First-principles data

crystal  symmetry  case  method  remark  result
oxygen vacancy in amorphous In–Ga–O (In:Ga = 1:2)  -  simulation cell of 180 atoms, sample ID 4  DD-PBE0 + transition-state theory with r²SCAN prefactors  a learned potential made the glass; not checked against measurements; corrected for the glass's own relaxation  common logarithm of the defect's effective diffusion coefficient in cm² s⁻¹, 100 °C, E_F = E_C, trapping at charge 0 included -25.7; common logarithm of the defect's effective diffusion coefficient in cm² s⁻¹, 200 °C, E_F = E_C, trapping at charge 0 included -20.2; common logarithm of the defect's effective diffusion coefficient in cm² s⁻¹, 300 °C, E_F = E_C, trapping at charge 0 included -16.7; common logarithm of the defect's effective diffusion coefficient in cm² s⁻¹, 400 °C, E_F = E_C, trapping at charge 0 included -14.2
amorphous In-Zn mixed oxide with a molar In-to-Zn ratio of 1:1  -  O atom (bonded to 3 In and 1 Zn; 2.59 Å from the defect) at an O vacancy holding two H (charge 0; as two H on metals; the missing O was bonded to 4 In; nearest metals In at 2.1 Å, In at 2.2 Å, In at 2.2 Å, In at 2.3 Å and Zn at 3.5 Å)  LAK on r²SCAN geometries  such values missed their lab check; a learned potential made the glass; the sign means little, as η is near 1  nuclear quadrupole coupling constant C_Q of ¹⁷O -2.82 MHz
isolated neutral Br–Re atom pair  -  lowest state identified, atoms colliding head-on, vs. initial relative kinetic energy  scalar-relativistic MP2  not checked against measurements; lacks spin-orbit coupling, which matters here  r_min at 1 eV 1.877 Å; r_min at 3 eV 1.801 Å; r_min at 10 eV 1.644 Å; r_min at 30 eV 1.429 Å; r_min at 100 eV 1.165 Å
freestanding ZrO2 membrane with (110) faces and 2 cation layers, derived from the tetragonal P42/nmc polymorph  -  orientation given for a 3.6 × 3.6 × 5.2 Å bulk cell, top and bottom each with 2 × (O exchanged for 2 F) per 26 Å²  PBEsol on r²SCAN+rVV10 geometries  not checked against measurements; the film left that phase as it relaxed, and what it became depends on the search  slab excess energy over the bulk crystal and isolated HF and H2O at 0 K, divided by the combined area of both faces -1.359 J/m^2; relative energy ΔE with the bulk m-phase (P21/c) and isolated HF and H2O at 0 K as reference states -1043.6 meV per cation; vacuum-level difference ΔE_vac between the two sides (absolute value) 0.00 eV
wurtzite AlN alloyed with Gd at 8.33% of the cation sites  -  (0001) thin film, in-plane biaxial strain +2%, one Al44Gd4N48 quasirandom supercell, homogeneous ferroelectric switching along the path through the planar h-BN-like configuration  DFT (LDA)  -  ½ΔP on switching, c-axis component 117.6 μC cm⁻²
RuAl  Pm-3m  Mg migration by the vacancy mechanism, on Al's site, paired with a vacancy of Al  RPBE on r²SCAN geometries  the same calculation in r2SCAN missed its lab check; a structure wasn't relaxed in its final electronic state; an upper bound; the vacancy wasn't relaxed in its final electronic state  activation energy of diffusion at a fixed vacancy concentration 2.86 eV
isolated neutral Ne–Cu atom pair  -  lowest electronic state found, classical scattering, repulsive part of the potential, vs. center-of-mass energy  scalar-relativistic Hartree-Fock  not checked against measurements  momentum-transfer cross section at 100 eV 2.59 Å²; momentum-transfer cross section at 300 eV 1.48 Å²; momentum-transfer cross section at 1000 eV 0.696 Å²; momentum-transfer cross section at 3000 eV 0.322 Å²
O vacancy near the amorphous-Al2O3/bixbyite-In2O3(001) interface  -  7.3 Å into the bixbyite In2O3 from interface 1, total charge +1, reaction: H in the O vacancy → the vacancy + H on a nearby anion  DFT (r2SCAN)  one path at one site in one model; only H's modes are counted; not checked against measurements  zero-point energy contribution to the forward reaction barrier for hydrogen (¹H) -0.040 eV; ZPE correction to the forward barrier (D) -0.028 eV; zero-point contribution to the barrier of the back reaction with hydrogen -0.190 eV; ZPVE correction to the reverse reaction barrier with D -0.134 eV; reaction ZPE change, products minus reactants, with ¹H 0.150 eV; difference in zero-point energy between products and reactants, with deuterium 0.106 eV
gas-phase EI fragmentation pathway MoCl3(NH2) + e⁻ → MoCl2(NH2) + Cl⁺ + 2e⁻  -  -  B2GP-PLYP-D3(BJ)//ωB97X-D3(BJ)  not checked against measurements  E_th (thermochemical, 0 K) 16.32 eV
clean β-Si3N4(0001) surface  -  B atom (in BCl2; bonded to 2 Cl, and to N of the surface) of reacted BCl3 (split into BCl2 (on N and Si) and Cl (on Si)), adsorption density 0.67 nm⁻²  r²SCAN on r²SCAN+rVV10 geometries  the surface is metastable, as it has a lower form; other products may be lower  ground-state q_Bader(B) 2.13 e
Co(0001) with adsorbed NH3  -  -  detailed balance with unit sticking on RPBE//rev-vdW-DF2  the same calculation in rev-vdW-DF2 missed its lab check on binding energies  common logarithm of the desorption rate coefficient k_des in s⁻¹ at 200 °C 12.1; common logarithm of the desorption rate coefficient k_des in s⁻¹ at 300 °C 12.6; common logarithm of the desorption rate coefficient k_des in s⁻¹ at 400 °C 12.9
the reaction HCOOH* → HCO* + OH* on Ir(211)  -  -  RPBE//rev-vdW-DF2  -  E_TS − E_IS, with the adsorbed reactant as initial state 0.70 eV; apparent activation barrier, referenced to the gas-phase reactant 0.23 eV
amorphous SiO2 with 4.1 OH per nm²  -  reaction O-H* + Hf(MeCp)2Me(OMe) → O-Hf(MeCp)2(OMe)* + CH4 (Hf(MeCp)2Me(OMe) = methoxo(methyl)bis(methylcyclopentadienyl)hafnium) at a full inhibitor layer of trimethoxy(propyl)silane (bound by Si(nPr)(OMe)3 + H* → SiC5H13O2* + CH4O; 2.8 per nm²), 1.45 nm² cell, gas at 10 Pa  transition-state theory on r²SCAN+rVV10  not checked against measurements; a structure isn't fully relaxed; from a constrained structure, not a true saddle; one patch of a glass that a learned potential made; the slab has a lower form; with estimated vibrations  log10 of the pre-exponential factor for the reaction from the adsorbed state in s⁻¹ at 250 °C 11.2; decadic logarithm of the rate coefficient in s⁻¹ for reaction out of the adsorbed state at 250 °C -27.9
3C-carborundum  F-43m, cubic  missing C atom neighboring a missing Si atom (VC–VSi), 3C polytype, charge -1, spin 1/2, about Cs symmetry, nucleus: C with 3 Si at 1.83 Å, with the most spin  DD-PBE0 on HSE06 geometries  -  ¹³C isotropic hyperfine parameter a_iso 124 MHz; axial component b of the carbon-13 hyperfine tensor (A∥ = a + 2b) 54.6 MHz; spin density integrated over the atom's Voronoi cell 0.626 electrons
adsorbed H2S on a fluorinated wz-ZnO (10-10) surface carrying 11.9 F atoms per nm²  -  non-dissociative adsorption, θ = 0.75 nm⁻²  r²SCAN+rVV10  the surface is metastable, as it has a lower form; a bond of the surface opens  Q_Bader(adsorbate), net 0.20 e; adsorption-induced vacuum level shift -0.84 eV
the gas-phase reaction SiH3F → SiH2F + H  -  -  CCSD(T)//PBE0-D3(BJ)  -  bond dissociation enthalpy, ΔH_298 394.9 kJ mol⁻¹
amorphous HfO2 with 6.7 F/nm²  -  top Hf atom (originally bonded to 5 F and 1 O) carrying 4 C2H5 (the surface has 4 F fewer), periodic surface cell, 1.19 nm² in area  r²SCAN+rVV10  a state may be metastable; one patch of a glass that a learned potential made; the surface is metastable, as it has a lower form  Hf Bader charge 2.43 e; total ligand charge by Bader partitioning -2.27 e; Δz of the Hf atom (positive outward) 0.12 Å; length of the shortest bond between Hf and a surface atom 1.99 Å; residual coordination number of the Hf atom to the surface 2
gaseous RuMeCl2⁺  -  triplet, cation of: dichloro(methyl)ruthenium  B2GP-PLYP-D3(BJ)//ωB97X-D3(BJ)  a ground state's spin is unsure  electronic energy difference E(quintet) − E(triplet) 0.07 eV
adsorbate-free Ru(0001)  -  C atom (in C8H20N2Si; bonded to 3 H and C; one of 4 alike) of reacted SiH2(NEt2)2 (split into C8H20N2Si (on Ru) and 2 × H (on Ru)), adsorption density 0.63 nm⁻²  r²SCAN ΔSCF on r²SCAN+rVV10 geometries  not checked against measurements; other products may be lower; a charge-transfer final state, so the main line may lie higher  core-level C 1s binding-energy shift (relative to C bonded to 3 H and C in gaseous SiH2(NEt2)2, after adding the adsorbate-free surface's work function) -0.20 eV; final-state (screening) part of the C 1s shift (relative to C bonded to 3 H and C in gaseous SiH2(NEt2)2, after adding the adsorbate-free surface's work function) -1.46 eV
β-Ga2O3 (C2/m) with Br on 5.56% of the O sites (3.2×10²¹ cm⁻³)  -  periodic array of neutral dopants, site beside 3 Ga (1 of them tetrahedral), at the undoped r2SCAN lattice, no spin-orbit coupling  DFT (r2SCAN)  the same calculation in HSE06 missed its lab check; forms that distort the whole host were lower  conductivity effective mass along a for the undoped host with rigid bands filled to the same electron concentration 0.625 m0; rigid-band electron optical mass along [010] of the dopant-free host at the same carrier concentration 0.583 m0; optical effective mass perpendicular to the ab plane of the undoped host in the rigid-band approximation at the same electron concentration 0.574 m0
CuAl2  I4/mcm  Hf on Al's site  DFT-PBEsol  not checked against measurements  formation energy relative to the most stable Hf site in the extreme Cu-rich limit, where a native defect has zero formation energy 0.00 eV; formation energy relative to the most stable Hf site in the extreme Al-rich limit, where a native defect has zero formation energy 0.00 eV; formation energy above that of the most favorable Hf site, for chemical potentials at the middle of their allowed range 0.00 eV
Si_3≡C• defect near the interface of SiO2 on the polar faces of 4H-SiC  -  0.8 Å into the 4H-SiC from interface 2, the C face, (000-1), of 4H-SiC against SiO2, total charge -1, reaction: C-H + H in a bond of the channel → bare C + H2  HISS  one path at one site in one model; the bonds that change differ from those named; an end point may not be fully relaxed; the path dips below its end; the reactants have a lower arrangement; the same calculation in HSE06 missed its lab check  energy of reaction (final minus initial state) -2.26 eV
gas-phase ion-pair formation e⁻ + InH2(OSiMe3) → InH2⁺ + OSiMe3⁻ + e⁻  -  -  CCSD(T)//ωB97X-D3(BJ)  not checked against measurements  E_th (thermochemical, 0 K) 7.90 eV
Σ87 (11 -7 2)[11-2] symmetric tilt grain boundary in bcc W  -  -  PBEsol + Landauer transport  the same calculation in r2SCAN missed its lab check  specific resistance 1.21 fΩ m²; mean electron reflectivity 52.5 %; Landauer–Büttiker conductance per unit area 0.4347 ×10¹⁵ S/m²